Formula	Symmetry	System	Method	Remark	Result
overall reaction 5 Ti(CH3)Cl3(g) + 18 SiH4(g) → Ti5Si3(s) + 15 SiH3Cl(g) + 11 H2(g) + 5 CH4(g)	-	-	r2SCAN+rVV10//rev-vdW-DF2	this method missed its lab check, putting depositions too far uphill	reaction energy (electronic) -3.26 eV; free energy change of the reaction at 200 °C, 1 bar of each gas -6.87 eV; free energy change of the reaction at 300 °C, 1 bar of each gas -7.65 eV; free energy change of the reaction at 400 °C, 1 bar of each gas -8.47 eV
α-In2Se3-type monolayer AlInS3 (S-Al-S-In-S, bottom to top)	-	the polar form is the one with its fourfold metal below, in a form with sixfold metals and the middle anion off-centre, on its own relaxed lattice	r²SCAN	not checked against measurements	energy measured from that of the polar configuration 214.58 meV per 5-atom cell
amorphous oxide with a metal composition of In:Ga:Zn = 3:1:1	-	Ga atom (neighbours O at 1.86, 1.96, 1.97 and 2.31 Å; H at 1.55 Å; nearest metal Zn at 2.84 Å; 1.55 Å from the defect) at an O vacancy holding two H (charge 0; as two H on metals; the missing O was bonded to 1 In and 2 Ga; nearest metals Ga at 2.0 Å, Ga at 2.2 Å, In at 2.7 Å, In at 3.4 Å and In at 3.6 Å)	LAK ΔSCF on r2SCAN geometries	not checked against measurements; a learned potential made the glass	Ga 2p chemical shift in binding energy, referenced to the average of all Ga sites in the defect-free film -0.07 eV
single interstitial W atom in a-Ga2O3	-	charge state +5, averaged over cells	DD-PBE0 on r2SCAN geometries	not checked against measurements; a learned potential made the glass; charge or spin leaves the guest in some cells; a saddle is unconfirmed; a lower path may be missing; an electronic state is unsure	energy barrier to migrate 10 Å from the most stable site 8.14 eV
H_O (one H on an O site) in amorphous In-Sn-Zn oxide with In:Sn:Zn = 1:1:1	-	q = +1, d(H–Zn) = 1.79 Å, d(H–In) = 2.09 Å, d_min(H···O) = 2.57 Å	r²SCAN	a learned potential made the glass; this method's wavenumbers just missed their lab check	highest harmonic vibrational frequency of H 1122 cm^-1; H Bader charge -0.50 e
reaction Ru(tmm)(CO)3* → Ru(CO)3* + tmm* on Ru(10-15) precovered with 8.9 CO per nm²	-	1.69 nm² cell, tmm: trimethylenemethane	r2SCAN+rVV10//rev-vdW-DF2	the same calculation in rev-vdW-DF2 missed its lab check on clean surfaces' barriers; the saddle has no imaginary mode on a rigid slab; the clean surface's value is doubtful	ΔETS relative to the clean surface (gas-phase reference for both) 2.36 eV
heavily iodine-doped ZnTe (F-43m, 1.1×10²¹ dopant atoms/cm³ on 6.25% of the tellurium sites)	-	periodic dopant array, charge state q = 0, cell fixed to the undoped r2SCAN+rVV10 lattice, no SOC	r²SCAN	not checked against measurements	valence-band shift ΔEv relative to the undoped crystal, aligned at the host cores -0.114 eV; remaining spectral weight at the top of the valence band 96 %; I character of the VBM 2.1 %; EC(doped) − EC(undoped) with the host cores aligned -0.112 eV; spectral weight retained by the conduction band edge 99 %; percentage contribution of iodine to the conduction band minimum (CBM) 2.6 %
hexagonal germania	-	Al-on-Ge substitution paired with a missing O atom, lowest-energy configuration for each charge state	HSE	it may have changed its form; not checked against measurements	change in defect formation energy at +2% biaxial strain in the (001) plane for charge state +1, with the Fermi level at the VBM 63 meV
pristine rutile SnO2(110)	-	ligand transfer O* + MoF6 → O-MoF5* + F*, which hands F to a top Sn atom (originally bonded to 5 O), surface area of 1.29 nm² per cell	r2SCAN+rVV10	not checked against measurements; a higher saddle may lie on the way; sensitive to the slab's thickness; the saddle may be that of another motion	activation barrier relative to the adsorbed state 0.04 eV; relative energy of the transition state, with the separated reactants as zero -1.70 eV; reverse reaction barrier 0.36 eV; largest cumulative energy rise between any state and a later one on the reaction pathway 0.04 eV
clean monoclinic ZrO2(001) surface	-	etch step *ZrBr + HBr(g) → *ZrBr-Br + H (on 1 O), where Br is shared with Zr (HBr splitting its H-Br bond; once the site has reacted with 1 HBr), simulation cell of 1.07 nm²	r2SCAN+rVV10	not checked against measurements; a lower path may exist; the saddle may be that of another motion; the surface is metastable, as it has a lower form	activation barrier relative to the adsorbed reactants 0.22 eV; transition-state energy minus the sum of the isolated reactant energies -0.29 eV; Ea,rev 1.07 eV; overall forward barrier (maximum energy rise between any two states in reaction order) 0.22 eV
A-type lanthana	-	Si-on-La substitution paired with a missing O atom, charge 0, spin 1/2, on the O site with 4 La at a mean 2.39 Å, about Cs symmetry, nucleus: La with 6 O at 2.33 to 2.83 Å, 3.87 Å from the atom with the most spin	HSE	hardly checked against measurements for such a metal; this charge is never the stable one; the orbital term is left out, and may be large; the isotropic part lacks core polarization	smallest-magnitude principal value of the ¹³⁹La hyperfine tensor 186 MHz; lanthanum-139 principal hyperfine constant A2 (second largest in magnitude) 197 MHz; largest-magnitude principal value of the ¹³⁹La hyperfine tensor 211 MHz
SiO2 glass with six Si atoms per OH group (represented by Si36O75H6)	-	reaction Si-OH + CH3OH → Si-OCH3 + H2O of one molecule with one Si-OH bond, single site chosen for a low-energy product: bond length 1.62 Å, Si under attack bound to 4 O, departing O bound to 1 H and 1 Si with a bond angle of 115°	PBE0-D3(BJ) on r2SCAN+rVV10 geometries	not checked against measurements; the glass is a bond-switching model	pre-reactive complex energy relative to the separated reactants (free molecule and empty glass) -0.63 eV
reaction Co(iPr-dad)2* → Co(iPr-dad)* + iPr-dad* on Si-terminated CoSi2(111) precovered with 16.1 Si per nm²	-	1.49 nm² cell, iPr-dad: 1,4-diisopropyl-1,4-diazabutadiene	harmonic transition-state theory on RPBE//rev-vdW-DF2	the surface itself rearranges; only an estimate, as no saddle converged; may be too fast, as any rise to the separated fragments isn't counted; the reactant is unbound in this method, so this means little	log10 of the forward rate constant in s⁻¹ at 200 °C -9.0; log10 of the forward rate constant in s⁻¹ at 300 °C -5.3; log10 of the forward rate constant in s⁻¹ at 400 °C -2.6
γ-InSe (R3m) with 2 % of the In atoms substituted by Si, i.e. 3.4×10²⁰ Si per cm³	-	bulk layered crystal, periodic array of neutral dopants, site beside 3 Se and 1 In (in its layer's lower half, along z), at the undoped r2SCAN+rVV10 lattice, site symmetry 3m	r2SCAN on r2SCAN+rVV10 geometries	not checked against measurements; another form is close in energy, and other methods may prefer it	(EF − E_CBM)_SOC − (EF − E_CBM)_noSOC for the rigid-band pristine host with the same number of electrons -0.003 eV
AlFI2 adsorbed on Al-terminated Ni2Al3(10-11)	-	-	RPBE//rev-vdW-DF2	the same calculation in rev-vdW-DF2 missed its lab check	binding energy to the surface (negative if bound) -1.95 eV; formation energy taking Al(s), HF(g), HI(g) and H2(g) as the reference states -4.91 eV
amorphous Zr2Al2O7	-	reaction Al-O + HCl → Al-Cl + H-O of one molecule with one Al-O bond, at one 1.83 Å bond picked for a low product, with the attacked Al bonded to 5 O, and the leaving O to 2 Al and 1 Zr at angles of 111° and 127° to the bond	r2SCAN on r2SCAN+rVV10 geometries	the same calculation in r2SCAN+rVV10 missed its lab check on reaction energies; a learned potential made the glass; other bonds change too; the search is unsure in glasses with a metal; the molecule splits at another bond first; the attacked bond doesn't fully break	energy of reaction from the separated gas molecule and glass, negative when energetically favored 0.27 eV
hexagonal tantalum diboride	P6/mmm	F bound to the B vacancy, F coordinated by 1 B	r²SCAN	the real crystal is probably full of vacancies, unlike this ideal one	F Bader charge -0.94 e; fluorine atomic volume V from Bader partitioning 7.8 Å3
Zr at the Σ11 (113)[1-10] symmetric tilt grain boundary in fcc Al	-	one solute atom per 0.93 nm²	r²SCAN	not checked against measurements; may depend on the cell's size	solute energy at the most stable free-surface site on either side of the fracture, relative to substitutional solution in bulk Al (negative = segregates) 0.00 eV
a free-standing (-111) film of 6 cation layers cut from monoclinic (P21/c) Hf0.5Zr0.5O2	-	Hf and Zr in alternate planes, with 2 H2O taken up on each face, doped with 1 La for Hf and 1 interstitial H per 44 Å² cell, dopants in the outermost cation layer at the face with the higher vacuum level before doping	one-shot HSE06 on r2SCAN+rVV10 orbitals and geometries	not checked against measurements	solution energy with chemical potentials set by H2O, hexagonal La2O3 and monoclinic HfO2 -0.571 eV per La
orthorhombic antimony sulfide	-	F interstitial	r2SCAN+rVV10	-	QTAIM charge of the F atom with the defect in the +1 charge state -0.76 e; QTAIM charge of the F atom with the defect in the -1 charge state -0.80 e
clean (10-10) surface of wurtzite ZnO	-	surface Zn atom (bonded to 3 O, and to F of the adsorbate; 0.1 Å above the adsorbate-free surface's top heavy atom; Zn-O 1.93 to 2.06 Å, Zn-adsorbate F 1.86 Å; one of 2 alike) beside reacted NF3 (split into FN (on O) and 2 × F (on Zn)), surface concentration Γ = 0.75 nm⁻²	PBEsol ΔSCF on r2SCAN+rVV10 geometries	its lab check passed, but had no case like this; other products may be lower	Zn 2p3/2 CLS relative to the substrate component 0.20 eV
hexagonal cobalt	P6_3/mmc	under (10-10)[0001] shear, all other stress components relaxed	GGA-PBEsol	-	strain perpendicular to the slip plane at a shear strain of 1.4% 0.0 %; strain perpendicular to the slip plane at a shear strain of 3.5% 0.0 %; strain perpendicular to the slip plane at a shear strain of 7% -0.3 %; strain perpendicular to the slip plane at a shear strain of 8.8% -0.5 %; strain perpendicular to the slip plane at a shear strain of 9.7% -0.8 %; strain perpendicular to the slip plane at a shear strain of 10.5% -1.0 %
Ru_n (n = 4) on a fluorinated α-Al2O3(0001) slab with 15.3 bridging F per nm²	-	adsorption only, no surface reaction	GGA-PBEsol	the same calculation in r2SCAN+rVV10 missed its lab check; its magnetic state differs between methods	E_upright/heaped − E_flat -0.10 eV
the reaction cyclo[C(CH2CH3)(SiI2)CHCHCHCH]* → (EtCp)* + SiI2* on Ni/Si-terminated NiSi(010) (axes b < a < c)	-	-	harmonic transition-state theory on r2SCAN+rVV10//rev-vdW-DF2	the same calculation in rev-vdW-DF2 missed its lab check on barriers; a lower path, on which other bonds change too, may exist; only an estimate, as no saddle converged	log10 of the forward rate constant in s⁻¹ at 200 °C -1.5; log10 of the forward rate constant in s⁻¹ at 300 °C 1.2; log10 of the forward rate constant in s⁻¹ at 400 °C 3.2; log10(k_rev/s⁻¹) at 300 °C, per site at unit coverages -4.1